GGA-PBEsol predicts that randomly placed V vacancies in VSi2 (P6222) (3.2 per 100 lattice sites, or 10% of the V sites) has a shortest V–V distance of 3.04 Å, a closest V···Si contact of 2.45 Å and a shortest Si–Si distance of 2.40 Å.